Calculated properties

Task: estimate the r²SCAN result for Ru2SrAs2 (I4/mmm, #139).
Answer: lowest optical phonon frequency at Γ (imaginary shown as negative) 92.79 cm⁻¹

Task: estimate the N12 result for chalcopyrite AgGaS2 (I-42d) (+1.5% uniaxial strain along [001], other dimensions held).
Answer: lowest optical phonon frequency at Γ (imaginary shown as negative) 46.05 cm⁻¹, average high-frequency dielectric constant 6.364 and directionally averaged long-wavelength refractive index 2.523
In experiments on unstrained AgGaS2 (chalcopyrite, I-42d), the electronic permittivity is 5.7 and the refractive index is 2.4.